Relaxed structures from a DFT study of the reaction Si2H6* → 2 SiH3* on Si-terminated Mo3Si(110) precovered with 7.4 Br per nm²

They can include metastable forms and reference structures, such as a clean host or a free molecule. Learned potentials proposed many of the starting structures, and made any amorphous part.

A slab (Br10Mo48Si24), relaxed in rev-vdW-DF2 with the first 32 atoms held:
82
Lattice="11.9807 0 0 -3.9936 11.2955 0 0 0 22.5" pbc="T T F"
Si 5.99 0 6
Si 9.984 1.412 6
Si 1.997 2.824 6
Si 5.99 4.236 6
Si -1.997 5.648 6
Si 1.997 7.06 6
Si 5.99 8.472 6
Si -1.997 9.884 6
Mo 0.499 0.706 6.865
Mo 3.494 0.706 6.865
Mo -0.499 3.53 6.865
Mo 8.486 3.53 6.865
Mo 4.493 6.354 6.865
Mo 7.488 6.354 6.865
Mo 0.499 9.178 6.865
Mo 3.494 9.178 6.865
Mo 7.987 0.706 7.729
Mo 5.99 2.118 7.729
Mo 3.994 3.53 7.729
Mo 1.997 4.942 7.729
Mo 0 6.354 7.729
Mo -1.997 7.766 7.729
Mo 7.987 9.178 7.729
Mo 5.99 10.589 7.729
Mo 1.498 2.118 8.594
Mo 10.483 2.118 8.594
Mo 6.489 4.942 8.594
Mo 9.485 4.942 8.594
Mo 2.496 7.766 8.594
Mo 5.491 7.766 8.594
Mo -1.498 10.589 8.594
Mo 1.498 10.589 8.594
Si 3.977 1.426 9.42
Si 0.01 4.231 9.412
Si 3.989 5.629 9.428
Si 7.979 7.068 9.431
Si 4.01 9.878 9.422
Si 7.983 11.285 9.41
Si 7.975 2.824 9.466
Si -0.012 8.457 9.454
Mo 9.416 0.645 10.307
Mo 6.536 0.765 10.337
Mo 5.436 3.454 10.34
Mo 1.434 6.267 10.328
Mo -2.559 9.085 10.324
Mo 2.57 3.628 10.405
Mo -1.472 6.423 10.351
Mo 6.57 9.252 10.354
Mo 1.983 0.684 11.094
Mo -0.01 2.115 11.083
Mo 9.981 3.543 11.14
Mo 8.022 4.976 11.129
Mo 5.999 6.356 11.146
Mo 3.975 7.751 11.089
Mo 1.995 9.197 11.094
Mo 0.016 10.585 11.124
Mo 4.386 1.877 12.04
Mo 0.33 4.756 12.036
Mo 4.36 10.469 12.034
Mo 7.578 2.184 12.124
Mo -0.462 7.881 12.108
Mo 7.662 10.805 12.072
Mo 3.687 5.207 12.21
Mo 8.36 7.628 12.214
Si 9.915 1.392 12.703
Si 1.974 2.761 12.722
Si 6.029 4.24 12.666
Si 1.997 7.088 12.652
Si 5.964 8.451 12.667
Si -2.012 9.822 12.675
Si 9.974 5.641 12.868
Si 2.031 11.283 12.852
Br 3.42 1.8 14.504
Br 0.705 3.892 14.485
Br 4.744 9.254 14.487
Br 11.2 0.488 14.564
Br 6.867 3.216 14.589
Br 0.751 7.586 14.579
Br 3.862 5.404 14.737
Br 8.096 7.99 14.747
Br 9.766 5.12 15.108
Br 1.869 10.939 15.138
